First-principles data

* intermetallic ScNb₅Ru₆ (No. 10): r²SCAN minimum niobium–ruthenium bond distance d_min 2.68 Å, minimum scandium–ruthenium bond distance d_min 2.68 Å
* intermetallic Ca₅Ag₄Al (No. 123): r²SCAN Ca 3d PDOS at EF (states/eV/Ca atom) 0.63, Ag 4d PDOS at EF (states/eV/Ag atom) 0.028, Al 3p PDOS at EF (states/eV/Al atom) 0.62
* Mg2HfO4 (C2/m): r²SCAN stiffness coefficient c11 191 GPa, stiffness coefficient c12 83.9 GPa, stiffness coefficient c13 113 GPa, stiffness coefficient c22 273 GPa, stiffness coefficient c23 97.0 GPa, stiffness coefficient c33 260 GPa
* intermetallic WCo₂Rh (No. 63): r²SCAN largest spin magnetic moment in an atom-centered sphere 1.32 μ_B
* ruthenium aluminum germanide (Ru₂AlGe) (No. 51), recoil-free γ-ray resonance absorption by ruthenium-99: r²SCAN average isomer shift relative to Ru metal -0.53 mm/s
* Li4ScSbO6 (C2): r²SCAN conduction-band effective mass 2° off the bc-plane normal 0.60 m0, electron effective mass me* along the b direction 0.61 m0, me* (2° from [001]) 1.2 m0
* Sr2Mg2GeSi (P4mm): HSE06 computed band gap 0.00 eV
* intermetallic AuGa (No. 63): r²SCAN energy width ΔE of the hyperbolic window 0.00 eV, average interband dielectric loss factor ε″ over the 800–2500 nm band 26
* intermetallic Y₅RuAu₂ (No. 55): r²SCAN absorption cross section per unit volume of a small sphere in water from 400 to 700 nm 19 μm²/μm³, absorption cross section per unit volume of a small sphere in water from 700 to 1350 nm 6.9 μm²/μm³
* titanium indium antimonide (Ti₆InSb) (No. 200): r²SCAN D(EF) with spin-orbit interaction 0.67 per eV per atom
* intermetallic SrMgCu (No. 71): r²SCAN CIE 1976 lightness 86, a* value -1, CIELAB b* 4, colour coordinate C* (CIELAB) 4
* lithium silver yttrium chloride (LiAgYCl₅) (No. 15): r2SCAN+rVV10 Ag 4d PDOS per atom integrated over occupied states 9.9, silver 4d band centre (filled states only, valence band top at zero) -1.68 eV, Y 4d PDOS per atom integrated over occupied states 1.6, Cl 3p PDOS per atom integrated over occupied states 5.5, chlorine 3p band centre (filled states only, valence band top at zero) -2.53 eV
* AmVSiO₅ (No. 2): r2SCAN+U E_f -3.06 eV atom⁻¹
* yttrium manganese antimonide (Y₆MnSb₂) (No. 189): r2SCAN+rVV10 saturation magnetization 0.062 T, spin polarization at EF 23 %
* Mg₂CdBr₆·12H₂O (No. 148): r2SCAN+rVV10 volume per atom 11.9 Å^3/atom
* Cm2Sb (I4/mmm): r2SCAN+rVV10 density of electronic states at εF 0.63 per eV per atom